First-principles data

We ran r2SCAN molecular dynamics on the recoil ejection of O from the surface of rearranged form of amorphous Al2O3 with F (kick along the outward normal to the O atom, which has 2 O-Al bonds to the surface and lies 2.28 Å below the highest atom, 1.11 nm² cell at 0 K) (remark: not checked against measurements; a learned potential made the glass) and found that its estimated outward kinetic energy Ek retained by the oxygen atom after ejection by a recoil of 10.96 eV is 0.02 eV and its estimated outward kinetic energy Ek retained by the oxygen atom after ejection by a recoil of 13.18 eV is 2.94 eV. When Rh on Pt's site beside a vacancy of Se in free-standing monolayer 1T-PtSe2 is calculated with rev-vdW-DF2 (remark: depends on the cell's size; a lower bound, as the guest's own compounds aren't counted; not checked against measurements), the formation energy at q = 0 under platinum-rich conditions with face-centered cubic rhodium as the Rh source is 1.58 eV and the formation energy at q = 0 under selenium-rich conditions with face-centered cubic rhodium as the Rh source is 1.14 eV. When F replacing N near the interface of Si₃N₄ on the polar GaN surfaces (3.2 Å from the Si₃N₄/Ga-face GaN(0001) interface (interface 1), on the GaN side) is calculated with HSE (remark: one site in one model; shallow levels aren't counted), the equilibrium trap charge state with the Fermi level at Ev of GaN is 2 e and the lowest-energy charge state with the Fermi level at the GaN CBM is 0.00 e. When the Si-Si bond of the silicon cluster model SiH₃-SiH₃ undergoing oxidation by HO₂⁻ in aqueous solution (stepwise oxidation mechanism, +1 explicit H2O, 1 M etchant) is calculated with ωB97M-V/C-PCM//B3LYP-D4 (remark: this method missed its lab check; with so few waters the barrier may be far off), the ΔG‡ at 25 °C (maximum rise in G from the reactants or any prior minimum) is 27.7 kJ mol⁻¹ and the common logarithm of the transition-state theory (TST) rate per bond per second in 1 molar etchant at 25 °C is 7.9. When the gas-phase protolysis WHCp2Cl + HCl → WCp2Cl2 + H2 is calculated with ωB97X-D3(BJ), the W-Cl bond length in the first product (bond formed by the reaction) is 2.44 Å, the MBO of the newly formed W–Cl bond in product 1 is 0.88, the Hirshfeld charge q(W) in the first product is 0.34 e, the length of the new H-H bond in the second product is 0.76 Å and the Mayer bond order (MBO) of the H–H bond formed in the second product is 1.00. When a Mg atom occupying a Ga lattice site (Mg_Ga) in wurtzite GaN (P6₃mc) (charge -1, C3v symmetry, local vibrational mode: the highest of 2, 2-fold degenerate, in a phonon gap) is calculated with r²SCAN (remark: its lab check passed, but had no case like this), the ²⁴Mg → ²⁶Mg isotope shift of the harmonic frequency (defect Mg atom substituted) is -5.9 cm⁻¹. We ran HSE06 ΔSCF on r2SCAN geometries on a Mg atom occupying a Hf lattice site paired with a La atom occupying a Hf lattice site (Mg_Hf–La_Hf) in HfZrO₄ (Pc) (polar orthorhombic phase, Hf and Zr in alternate (001) planes, charge -1, atom: O with 1 O at 1.51 Å, 1 Mg at 2.00 Å, 1 Zr at 2.23 Å and 1 La at 2.94 Å, 2.0 Å from the defect) (remark: such values missed their lab check) and found that its O 1s core-level shift relative to the same site in the perfect crystal is 2.40 eV and its O 1s core-level binding energy shift relative to the average over O sites in the perfect crystal is 2.16 eV. We ran HISS on an O-vacancy–2H complex near the interface of an orthorhombic Hf₀.₅Zr₀.₅O₂(100) layer on amorphous SiO₂ (depth in a-SiO₂ = 5.7 Å, relative to interface 1) (remark: one site in one model; not checked against measurements) and found that its E_bind(2 H) referenced to free atoms, positive for binding, q = 0 for both initial and final states is 6.17 eV and its binding energy (positive if bound) relative to 2 free H atoms (Fermi level at the CBM of orthorhombic Hf0.5Zr0.5O2) is 6.17 eV. We ran r²SCAN on Sn on Hf's site next to Y on Hf's site in monoclinic HfO2 (P21/c) (in its lowest form at each charge) (remark: the supercell may bias an open shell's anisotropy; not checked against measurements) and found that its lowest principal elastic dipole moment at charge 0 (positive sign: defect expands the lattice) is 6.4 eV, its intermediate principal elastic dipole component, charge 0 (sign convention: positive = expansive) is 12.4 eV and its P1 in the 0 charge state (elastic dipole principal values ordered P1 ≥ P2 ≥ P3, positive for dilatation of the crystal) is 16.4 eV. When the Al vacancy paired with N at an interstitial site (Vac_Al–Nᵢ) in tetragonal Al₃V (I4/mmm) (Al vacancy on the 4d site, D0_22 structure) is calculated with r2SCAN + defect scattering theory (remark: not checked against measurements; only the initial slope, as a whole at.% may add far less), the Tr(Δρ0)/(3c) (c → 0) is 139 μΩ cm per at.%, the dilute-limit defect resistivity per at.% for current along a is 152 μΩ cm per at.% and the c-axis residual resistivity per atomic percent in the dilute limit is 114 μΩ cm per at.%. We ran HSE06 ΔSCF on an N atom (bonded to 2 Si at 1.73 to 1.76 Å and 1 P at 1.76 Å; bonded to the added P; 1.9 Å into the amorphous Si3N4 from the interface) at a Si dangling bond (backed by three N) with P in place of the Si (charge 0; 2.1 Å into the amorphous Si3N4 from the interface) in a stack of SiO₂/Si₃N₄ (remark: atoms' shifts narrowly missed their lab check; one small model of the interface) and found that its N 1s binding energy shift with respect to the same atom without the defect is 0.01 eV. When the bimolecular oxidative-addition reaction between PtCl₂(CO)(g) and HBr(g) producing PtHBrCl₂(CO)(g) is calculated with transition-state theory with Eckart tunneling on r2SCAN-D4//ωB97X-D3(BJ) (remark: the same calculation in ωB97M-V missed its lab check on rates; overstated, as the saddle lies below the reactants; may be far slower at low pressure), the log10 of the high-pressure-limit rate constant (cm³ molecule⁻¹ s⁻¹) at 100 °C is -10.8, the log10 of the high-pressure-limit rate constant (cm³ molecule⁻¹ s⁻¹) at 200 °C is -11.3, the log10 of the high-pressure-limit rate constant (cm³ molecule⁻¹ s⁻¹) at 300 °C is -11.6 and the log10 of the high-pressure-limit rate constant (cm³ molecule⁻¹ s⁻¹) at 400 °C is -11.7.